Calculated properties

Q: What does r2SCAN give for Al3PSe3 in C2221?
A: The formation energy is -0.93 eV/atom.